First-principles data

RPBE//r2SCAN+rVV10 run on initially bare tetragonal SrTiO3(001), TiO2-ended, after adsorbing 7.4 HCl per nm², removal of one surface atom as H2O(g), 1.21 nm² cell (remark: not checked against measurements; a rebuilt layer, which a real surface needn't reach; an upper bound) finished: removal energy (at the easiest site found, with any ligands taken from the surface) = 1.21 eV
HSE06//r2SCAN+rVV10 run on reconstructed, initially clean β-Si₃N₄(0001) surface with 5.3 adsorbed H atoms per nm², removal of one surface atom as NH3(g), 1.50 nm² supercell (remark: not checked against measurements; a rebuilt layer, which a real surface needn't reach; an upper bound) finished: removal energy (at the easiest site found, with any ligands taken from the surface) = 4.40 eV
HSE06//r2SCAN+rVV10 run on initially bare Cu2O(111), after adsorbing 7.3 HBr per nm², removal of one surface atom as H2O(g), 1.24 nm² cell (remark: not checked against measurements; a rebuilt layer, which a real surface needn't reach; an upper bound) finished: removal energy (at the easiest site found, with any ligands taken from the surface) = 0.33 eV
RPBE//r2SCAN+rVV10 run on bare TaN(100) in the cubic structure following oxygen adsorption, 15.6 × 10¹⁴ cm⁻² O added, removal of one surface atom as NO(g), 0.77 nm² supercell (remark: not checked against measurements; a rebuilt layer, which a real surface needn't reach; an upper bound; r2SCAN+rVV10's magnetism here may be an artefact; the slab may be too thin; the starting surface has a lower form) finished: removal energy (at the easiest site found, with any ligands taken from the surface) = 5.68 eV